We ran r2SCAN on Fe5Ir4 in I4/mmm and found that its net magnetic moment μ is 0.00 Bohr magnetons per atom.